Calculated properties

* (10-10)-oriented wurtzite AlP surface, 16.7 Å slab: HSE06@PBE electron affinity 3.60 eV
* (001)-oriented B1 KI surface, 7.2 Å slab: GGA-PBE electron affinity 1.82 eV; vs observed: KI (Fm-3m): electron affinity 1.2 eV
* corundum-type In2O3 (space group R-3c), (0001) surface, 9.8 Å film: HSE06@PBE electron affinity 4.85 eV; vs observed: In2O3 (Ia-3): electron affinity 4.5 eV
* Sb2SeTe2, 2D slab: GGA-PBE (remark: doubtful) electron affinity 4.34 eV
* WMoSe4 (space group C2/m), sheet, 2 layers: r2SCAN+D3(BJ) electron affinity 3.90 eV
* (100)-oriented Mg3Zn2O5 surface (space group C2/m), 4.3 Å slab: DFT-LDA electron affinity 4.35 eV
* (110)-oriented GeSiO4 surface (space group C2221), 5.0 Å slab: GGA-PBEsol electron affinity 4.18 eV
* Si2CGe (space group Pmn21), (100) surface, 10.1 Å film: GGA-PBE electron affinity 4.70 eV
* (010)-oriented Sn4GeS3Te2 surface (space group R3m), 6.2 Å slab: GGA-PBEsol electron affinity 4.18 eV
* GaAl2P3, (010)-oriented film, thickness ≈ 12 Å, indexed as {110} in the underlying cubic cell, Sb substituted for the outermost P: LAK electron affinity 3.78 eV
* (11-20)-oriented PbSnSTe surface (space group R3m), 8.6 Å slab: HSE electron affinity 3.47 eV
* Bi3SbS6, sheet: GGA-PBE (remark: doubtful) electron affinity 4.34 eV
* PbSnI6 (space group R3), sheet, 2 layers: r2SCAN+D3(BJ) electron affinity 5.32 eV
* BP (space group P63/mmc), 2D slab, layer count 2: r²SCAN electron affinity 4.74 eV
* (11-20)-oriented InAlO3 surface (space group R3c), 5.2 Å slab: vdW-DF-cx electron affinity 4.83 eV
* (11-20)-oriented CsLuS2 surface (space group R-3m), 4.0 Å slab: GGA-PBEsol electron affinity 1.89 eV
* BiSbSe2Te (space group R3m), 2D slab, layer count 2: SCAN electron affinity 4.83 eV
* (010)-oriented monoclinic LiYO2 surface, 12.2 Å slab: GGA-PBEsol electron affinity 1.54 eV
* Ga4AlP5 (space group I-4), (100) surface, 17.4 Å film: r²SCAN electron affinity 3.48 eV
* (010)-oriented beta-NaFeO2-type LiInSe2 surface, 8.6 Å slab: GGA-PBE electron affinity 4.16 eV
* WMoTe4 (space group Pmma), sheet, 2 layers: HSE06@PBE electron affinity 3.43 eV
* In4TeSeS2 (space group Cm), 2D slab, 1L nanosheet: r2SCAN+D3(BJ) (remark: doubtful) electron affinity 4.05 eV
* (110)-oriented cubic ZnTe surface, 15.3 Å slab: HSE06@PBE electron affinity 3.39 eV; vs observed: ZnTe (cubic, F-43m): electron affinity 3.5 eV
* WMoS4 (space group Pm), 2D slab, 1L nanosheet: DFT-LDA electron affinity 4.27 eV
* zinc-blende GaN (space group F-43m), (110) surface, 6.4 Å film: GGA-PBE electron affinity 4.25 eV; vs observed: GaN (wurtzite, P63mc): electron affinity 4.1 eV (298 K)
* (001)-oriented SnGeO4 surface (space group P21/c), 5.1 Å slab: DFT-LDA electron affinity 6.62 eV
* Bi2InSbTe6, 2D slab: GGA-PBEsol (remark: doubtful) electron affinity 4.76 eV
* Ga2TeSe (space group P63mc), 2D slab, layer count 3: PBE+D3 (remark: doubtful) electron affinity 3.85 eV
* Sn3GeO4 (space group I4mm), 2D slab, 1L nanosheet: DFT-LDA electron affinity 3.05 eV
* GeSi2N4 (space group P21/m), (010) surface, 4.5 Å film: GGA-PBE electron affinity 5.17 eV
* (11-20)-oriented CuPt-ordered InGaSb2 surface (space group R3m), 4.5 Å slab: GGA-PBE electron affinity 3.82 eV
* β-Sn3N4 (space group P63/m), (0001) surface, 5.2 Å film: HSE electron affinity 5.51 eV